Calculated properties

At the PET-MAD-S 1.6 (machine-learned potential) level, SrAgZnAl2 (Imm2) shows a ΔH_f of -0.27 eV per atom.

At the MS2 level, ZnAl2Te4 (P4/nbm) (remark: doubtful: it includes the strain energy of another functional's geometry) shows a ΔH_f of -0.17 eV per atom.

At the DFT (PBEsol) level, W2Nb2Ge3Si5 (P4mm) shows a ΔH_f of -0.38 eV per atom.

At the optB88-vdW level, TiV3In2C2 (P3m1) shows a ΔH_f of -0.47 eV per atom.

According to DFT-LDA, BiAlSb2S6 (R3m) has a ΔH_f of -0.66 eV per atom.

According to SevenNet-l3i5 (machine-learned potential), Zn2InGa (P4/mmm) has a ΔH_f of 0.10 eV per atom.

At the r2SCAN meta-GGA level, Ba2YAsO6 (Fm-3m) shows a ΔH_f of -2.90 eV per atom.

According to r2SCAN+D3(BJ), LaFBrI (R3m) has a ΔH_f of -3.06 eV per atom.

According to DFT-LDA, La2AsSe (P4/mmm) has a ΔH_f of -1.86 eV per atom.

At the HSE06 hybrid DFT level, Al3P2Bi (P-4m2) shows a ΔH_f of -0.41 eV per atom.

At the HSE06 hybrid DFT level, MgYPt4 (F-43m) shows a ΔH_f of -1.04 eV per atom.

At the HSE06 hybrid DFT level, Mg2Bi3As (C2) shows a ΔH_f of -0.18 eV per atom.